Calculated properties

SnSi₅Ge₆ (P4̄m2, No. 115); GFN1-xTB (tight binding) (remark: doubtful: the gap is so narrow that the bands may be inverted); electron effective mass 0.35 m_e